{"formula": "ruthenium palladium nickel germanide RuPd₂NiGe₂", "sg": "P4̄m2, No. 115", "case": "(001) slab, film 6.5 angstroms in thickness", "xc": "DFT-r2SCAN", "work function [eV]": 4.68}